argutite (GeO2), aluminum in an interstitial position (Al_i) by DFT-r2SCAN (remark: this charge state isn't settled) => nearest-neighbour Al–O distance, charge state +2 1.74 Å
quartz (SiO2) (space group P3221), aluminum substitutional on silicon (AlSi) by DFT-r2SCAN => nearest-neighbour Al–O distance, charge state 0 1.69 Å, Δr(Al) from the lattice site, q = 0 0.22 Å